The Mg_Hf–Si_Hf pair in ferroelectric orthorhombic HfO2 (charge -3, spin 1/2, about C1 symmetry, nucleus: O with 1 Si at 1.70 Å and 2 Hf at 2.08 to 2.23 Å, 1.7 Å from the atom with the most spin) was studied in PBEsol on HSE06 geometries (remark: the electron may be partly the host's own; the sign means little, as η is near 1), where its quadrupolar coupling constant χ of oxygen-17 equals -3.40 MHz.
Within PBEsol ΔSCF on r²SCAN+rVV10 geometries, a C atom (in C3H6O2; bonded to 2 O and C, and to C of the surface) of reacted EtCOOH (turned into C4H9O2 (with CH3 from the slab, on Si)) on a-SiO2 carrying 2.1 trimethylsilyloxy groups and 2.1 OH per square nanometre (areal coverage of 0.69 per square nanometer) (remark: not checked against measurements; one small patch, and a learned potential made the glass; the surface is metastable, as it has a lower form; other products may be lower) is found to have a core-level C 1s binding-energy shift relative to C bonded to 2 O and C in gaseous EtCOOH of -2.28 eV.
The recoil ejection of Cl from the surface of dimerized Si(100) (2×1) precovered with one H per dimer atom and loaded with an additional 5.1 HCl per nm² (kick along the outward normal to the Cl atom, which has 1 Cl-Si bond to the surface and is outermost, 1.18 nm² cell at 0 K, one trajectory after a recoil of 4.585 eV, the departing fragment being the kicked atoms with any ligands that hung on them, less any that have broken away) was studied in r²SCAN molecular dynamics, where its total on-site magnetic moment of the departing fragment's atoms at 10.37 fs equals 0.00 Bohr magnetons, its total on-site magnetic moment of the departing fragment's atoms at 22.62 fs equals 0.00 Bohr magnetons, its total on-site magnetic moment of the departing fragment's atoms at 38.02 fs equals 0.00 Bohr magnetons, its total on-site magnetic moment of the departing fragment's atoms at 60.02 fs equals 0.00 Bohr magnetons, its total on-site magnetic moment of the departing fragment's atoms at 123.82 fs equals 0.06 Bohr magnetons and its total on-site magnetic moment of the departing fragment's atoms at 233.82 fs equals 0.08 Bohr magnetons.
Within r2SCAN meta-GGA, Re (P63/mmc) (in shear on (10-10) along [-12-10], other stresses relaxed) (remark: in r2SCAN the structure is unstable, or nearly so, even before it's strained) is found to have a strain energy at 15.6% shear strain of 136.2 meV/atom, a strain energy at 17.5% shear strain of 159.4 meV/atom and a strain energy at 21% shear strain of 203.1 meV/atom.
a Si vacancy near the interface of SiO2 on Si0.75Ge0.25(001) strained to Si (3.5 Å into the Si0.75Ge0.25 from interface 1) was studied in r2SCAN meta-GGA (remark: one site in one model; one charge is only metastable; the defect moves or rebonds away from this site; a nearby site is lower; a lower state of another sort isn't counted; the same calculation in HSE06 missed its lab check), where its E(+2/+1) − E_V, with E_V of Si0.75Ge0.25 equals -0.09 eV.
Within r²SCAN ΔSCF on r²SCAN+rVV10 geometries, a surface W atom (bonded to H and 10 W, and to C of the adsorbate; level with the adsorbate-free surface's top heavy atom; one of 2 alike) beside the adsorbed product of the step NMe2* → MeN=CH2* + H* (earlier: NMe2 is adsorbed alone) on pristine W(110) (areal coverage of 0.88 per square nanometer) (remark: its lab check passed, but had no case like this; the product may have lower forms) is found to have a W 4f7/2 core-level binding energy relative to E_F (calibrated against one experimental peak) of 31.27 eV, a W 4f7/2 core-level shift with respect to the substrate line of -0.12 eV, a W 4f7/2 XPS shift due to initial-state effects, measured from the substrate's own peak of 0.00 eV and a final-state (screening) contribution to the W 4f7/2 binding energy shift from the substrate line of -0.12 eV.
The etch step (*Ge)2(*GeH)Ge(OCH3) + HF(g) → (*Ge)2GeF(OCH3) + *GeH2 (HF breaking the Ge-Ge dimer bond) on Ge(100)(2×1) with two H atoms per dimer (one on each Ge) (cell area 1.28 nm²) was studied in r²SCAN+rVV10, where its new Ge-F bond length in the product equals 1.77 angstrom and its new Ge-H bond length in the product equals 1.52 angstrom.
the reaction MoH2(EtCp)2* → MoH2(cyclo[C(CHCH3)CHCHCHCH])(EtCp)* + H* on Mo(110) precovered with 9.1 NH per nm² (1.75 nm² cell) was studied in harmonic transition-state theory on r²SCAN+rVV10//rev-vdW-DF2 (remark: the same calculation in rev-vdW-DF2 missed its lab check on clean surfaces' barriers; the layer has a lower arrangement that the search missed; the layer rearranges into a higher form than its reference, and a lower one may exist; may be too fast, as any rise to the separated fragments isn't counted), where its log10 of the reactive uptake coefficient at 300 °C, excluding site blocking by the layer equals 0.0.
Within DD-PBE0 on HSE06 geometries, the point defect Pd_Ga in beta-Ga2O3 (charge -1, spin 1, on the Ga site with 6 O at a mean 2.00 Å, about Cs symmetry, nucleus: O with 2 Ga at 1.80 to 1.89 Å and 1 Pd at 2.16 Å, 2.16 Å from the atom with the most spin, mean of 2 alike) is found to have an isotropic part of the ¹⁷O hyperfine tensor of -35.9 MHz, a ¹⁷O dipolar hyperfine coupling T (A∥ = a_iso + 2T) of -8.88 MHz, a quadrupolar coupling constant χ of oxygen-17 of 4.44 MHz and a net unpaired spin inside the atomic Voronoi polyhedron of 0.099 electrons.
The point defect Re_Ga in GaN (q = +2, S = 2/2, n_def = 1×10²⁰ cm⁻³, without phonon–carrier scattering, orientational average) was studied in PBEsol (partly with r²SCAN force constants) + T-matrix and Boltzmann transport (remark: the same calculation in r2SCAN missed its lab check on dopants that give free carriers; the defect's scattering is probably a little low; leaves out scattering by the defect's spin or reorientation; from a small supercell, whose images affect the defect strongly), where its κ_ph at T = 200 K equals 117 W/(m K), its κ_ph at T = 400 K equals 67.0 W/(m K) and its κ_ph at T = 600 K equals 49.6 W/(m K).
an O vacancy with added S near the interface of amorphous Al2O3 on amorphous InGaZnO4 (0.7 Å into the amorphous InGaZnO4 from interface 2) was studied in r2SCAN meta-GGA (remark: one site in one model; shallow levels aren't counted; the passivant doesn't stay bonded at the defect; includes a wider rearrangement of the stack; a more oxidized form may be more stable; its depth differs with its charge), where its equilibrium charge state for E_F = E_VBM of a-InGaZnO4 equals 6 e.
Within transition-state theory on RPBE//r²SCAN+rVV10, the ligand transfer O* + CF4 → O-CF3* + F*, which hands F to a top Ti atom (originally bonded to 5 O) on clean anatase TiO2(101) (1.55 nm² supercell) (remark: not checked against measurements) is found to have a log10(rate/s⁻¹) per free site, from the gas at 1 Torr and 150 °C of -30.2, a log10(rate/s⁻¹) per free site, from the gas at 1 Torr and 250 °C of -23.9 and a log10(rate/s⁻¹) per free site, from the gas at 1 Torr and 350 °C of -19.7.
Within r2SCAN meta-GGA, an O atom (bonded to 3 Zn; to 4 Zn without the defect; 2.97 Å from the defect) at an O vacancy holding one H (charge +1; as H on metal; the missing O was bonded to 5 Zn; nearest metals Zn at 1.9 Å, Zn at 2.3 Å, Zn at 2.3 Å, Zn at 2.4 Å and Zn at 2.7 Å) in amorphous gallium-zinc oxide (1:5 Ga:Zn) (remark: such values missed their lab check; a learned potential made the glass; the sign means little, as η is near 1) is found to have a ¹⁷O C_Q of 4.04 MHz and an electric field gradient asymmetry parameter of 0.98.
the elementary step Al(CH2CHCH2)(C2H5)2* + * → Al(CH2CHCH2)(C2H5)* + C2H5* on Al-terminated NiAl(100) was studied in r²SCAN+rVV10//rev-vdW-DF2 (remark: the same calculation in rev-vdW-DF2 missed its lab check), where its activation barrier relative to the adsorbed reactant equals 0.56 eV and its E_TS relative to the gas-phase reactant equals -2.36 eV.
The point defect K_Al in InAl3As4 (P-43m) (alloy with ordered site occupancies) was studied in r2SCAN meta-GGA, where its Bader charge on K for defect charge state q = -2 equals 0.73 e.
The point defect Ga_Mo in 2H-MoTe2 (P6_3/mmc) was studied in r²SCAN+rVV10 with HSE06 band edges (remark: a charge may not be stable; this method missed its lab check on levels), where its E_ZPL (hole capture, initial charge -1) equals 0.64 eV, its Franck–Condon relaxation energy on hole trapping by the -1 charge state equals 0.10 eV, its mean energy of the phonons coupled to hole capture by a centre of charge -1 equals 13 meV, its lower bound on the HR factor for hole capture at charge -1 equals 7.8, its classical barrier height E_b for nonradiative h⁺ capture at q = -1 equals 0.73 eV and its PL band width W(300 K) for hole capture by the -1 state equals 0.17 eV.
Within r2SCAN meta-GGA, a periodically ordered alloy containing 1 Al_In per 8 In lattice sites in InP (F-43m) (In7AlP8 (F-43m), uncharged cell, stretched in the [111] direction with all other strains free to relax) (remark: on a k-mesh that may miss the band edges) is found to have a theoretical energy gap E_g at 12.5% elongation (top of the filled states to bottom of the empty states, vanishing if the solute adds free electrons or holes) of 0.18 eV, a theoretical energy gap E_g at 15% elongation (top of the filled states to bottom of the empty states, vanishing if the solute adds free electrons or holes) of 0.00 eV, a theoretical energy gap E_g at 16.3% elongation (top of the filled states to bottom of the empty states, vanishing if the solute adds free electrons or holes) of 0.00 eV, a theoretical energy gap E_g at 17.5% elongation (top of the filled states to bottom of the empty states, vanishing if the solute adds free electrons or holes) of 0.00 eV, a theoretical energy gap E_g at 18.8% elongation (top of the filled states to bottom of the empty states, vanishing if the solute adds free electrons or holes) of 0.00 eV and a theoretical energy gap E_g at 20% elongation (top of the filled states to bottom of the empty states, vanishing if the solute adds free electrons or holes) of 0.14 eV.
H* on Al-terminated Al3Ta(110) with I preadsorbed at a coverage of 2.9 nm⁻² (supercell area of 1.4 nm²) was studied in r²SCAN+rVV10//rev-vdW-DF2 (remark: the same calculation in rev-vdW-DF2 missed its lab check on clean surfaces), where its formation energy referenced to gas-phase H2 equals -0.34 eV and its coverage-induced change in adsorption energy from the clean surface (positive if weaker) equals -0.39 eV.
Within harmonic transition-state theory on RPBE//rev-vdW-DF2, the reaction HCOOH* → HCO* + OH* on Rh(211) precovered with 1.7 (Cp) per nm² (1.78 nm² cell) (remark: the search may have missed a lower arrangement of the layer; any barrier to entering the layer is left out) is found to have a log10 of the reactive uptake coefficient at 300 °C, excluding site blocking by the layer of -9.3.
An In atom (bonded to 6 O at 2.11 to 2.64 Å) in amorphous mixed oxide of indium, gallium and zinc in the atomic proportions 3:2:1 (defect-free, melt-quenched sample 3) was studied in r2SCAN meta-GGA (remark: such values missed their lab check, which had only other elements; a learned potential made the glass), where its C_Q(¹¹⁵In) equals 268 MHz and its electric field gradient asymmetry parameter equals 0.87.
Interstitial Fe in alpha-Al2O3 (R-3c) (in its lowest form at each charge) was studied in HSE06 hybrid DFT (remark: the supercell may bias an open shell's anisotropy; not checked against measurements), where its formation energy change ΔE_form at the VBM for defect charge +3 and a -1.5% hydrostatic change in cell volume equals 325 meV, its formation energy change ΔE_form at the VBM for defect charge +3 and a +1.5% hydrostatic change in cell volume equals -315 meV, its change in defect formation energy at -2% biaxial strain in the (001) plane for charge state +3, with the Fermi level at the VBM equals 521 meV, its change in defect formation energy at +2% biaxial strain in the (001) plane for charge state +3, with the Fermi level at the VBM equals 172 meV, its change in defect formation energy at -1% strain under uniaxial stress along [100], charge state +3, Fermi level at the VBM equals 88 meV and its change in defect formation energy at +1% strain under uniaxial stress along [100], charge state +3, Fermi level at the VBM equals 32 meV.
Within RPBE on rescaled r²SCAN geometries, a free-standing 0.92 nm diameter [110] nanowire of Pt2Si (I4/mmm) (24 atoms per repeat, as Pt16Si8) (remark: this method missed its lab check on elements' work functions; counted from a Fermi level inside its gap) is found to have a workfunction ϕ of 4.84 eV.
Within r²SCAN+rVV10, rutile SnO2(110) hydroxylated with 4.7 terminal + 4.7 bridging OH nm⁻², with 9.3 OH nm⁻² exchanged for Br (1.29 nm² supercell) (remark: sensitive to the slab's thickness) is found to have a q_Sn from Bader analysis before modification, averaged over surface Sn that will bond to 1 added Br of 2.60 e, an average Bader charge on surface Sn atoms with 1 added Br, after surface modification of 2.46 e, a starting mean length of the surviving Sn–O back bonds at surface Sn to which 1 added Br will be bonded of 2.078 angstrom and an average length of the unbroken Sn–O back bonds after surface modification, for surface Sn atoms with 1 added Br attached of 2.079 angstrom.
Within r2SCAN meta-GGA, an O atom (bonded to 1 In, 1 Ga and 1 Zn; 3.13 Å from the defect) at an O vacancy with one H 2.8 Å away (charge -1; as H on metal; the missing O was bonded to 2 Ga and 2 Zn; the metals nearest to the vacant site are Ga at 1.5 Å, Ga at 1.6 Å, Zn at 2.5 Å, Zn at 2.8 Å and Ga at 3.6 Å) in reduced-density amorphous InGaZnO4 (ρ = 5.24 g cm⁻³) (remark: not checked against measurements; a learned potential made the glass; metals trap two of the electrons, and in HSE06 such forms are almost never as stable as charge +1; without the cell's charged background, about 0.2 eV higher per unit of positive charge; with the core hole its sign may differ) is found to have an O 1s binding energy shift in the initial-state approximation, relative to the O mean in the pristine film of -0.29 eV and an initial-state O 1s core-level binding energy shift relative to the same atom in the defect-free structure of -0.39 eV.